Crystal	Case	Theory	Remark	Result
reaction RuCp2* → Ru(Cp)* + (Cp)* on Ru(0001)	-	optB88-vdW//rev-vdW-DF2	this method puts whole depositions too far uphill	reaction energy with each species adsorbed separately -2.32 eV
amorphous SiO2 with 4.1 OH per nm²	reaction O-H* + Hf(MeCp)2Me(OMe) → O-Hf(MeCp)2Me* + MeOH (Hf(MeCp)2Me(OMe) = methoxo(methyl)bis(methylcyclopentadienyl)hafnium) at a full inhibitor layer of (dimethylamino)trimethylsilane (bound by SiMe3(NMe2) + H* → SiC3H9* + C2H7N; 2.8 per nm²), less one molecule per cell,, 1.45 nm² cell	rev-vdW-DF2//r²SCAN+rVV10	not checked against measurements; one patch of a glass that a learned potential made; the slab has a lower form	reaction energy to the adsorbed products, relative to the separated reactants -0.16 eV
the reaction CFO* → CF* + O* on Mo(110)	-	r²SCAN+rVV10//rev-vdW-DF2	not checked against measurements	reaction energy with each species adsorbed separately -1.60 eV
reaction CH<sub>3</sub>CH<sub>2</sub>OH* + Br* → CH<sub>3</sub>CH<sub>2</sub>O* + HBr* on the W(110) surface	-	r²SCAN+rVV10//rev-vdW-DF2	not checked against measurements	reaction energy with each species adsorbed separately 1.08 eV